| Crystal | Symmetry | Case | Method | Cell volume per atom [Å3/atom] |
|---|---|---|---|---|
| SnBiSbSe4 | R3m | +2% strain applied along the [0001] axis | DFT (PBEsol) | 26 |